When perovskite KTaO3 ((111) film at +2% biaxial strain, space group Cm, pseudocubic axes a ≤ b ≤ c, single domain at 0 K and fixed strain) is calculated with LDA (remark: the same calculation in r2SCAN+rVV10 missed its lab check; functionals disagree over twofold along one direction; functionals disagree on how polar it is; the cell is polar, so this may be a frozen ferroelectric's response; the soft mode is very sensitive to the pseudopotentials), the mean zero-frequency dielectric permittivity ε(0) is 1030, the out-of-plane static dielectric constant is 357, the static dielectric constant along a is 1020, the static dielectric constant along b is 1020 and the static dielectric constant along c is 1060.

When an O atom (bonded to 1 H at 1.00 Å and 3 Ga at 1.95 to 2.12 Å; bonded to the added H; 4.1 Å into the amorphous InGaZnO4 from the interface) at N on O's site with added H (charge +6; 3.7 Å into the amorphous InGaZnO4 from the interface) in a stack of amorphous Al2O3/amorphous InGaZnO4 heterostructure is calculated with PBEsol ΔSCF on HSE06 geometries (remark: atoms' shifts narrowly missed their lab check; one small model of the interface; includes a wider rearrangement of the stack; an unsure alignment; atoms move off their sites), the O 1s BE shift vs. the same atom without the defect is 2.66 eV, the O 1s core-level shift in the initial-state approximation, with respect to the same atom in the absence of the defect is 2.25 eV and the O 1s chemical shift due to final-state effects, relative to the same atom in the defect-free system is 0.41 eV.